Simulation summary

With HSE12s, we obtain for PtCu6 in R-3m a DOS within ~0.4 eV of EF of 0.217 states/eV per atom.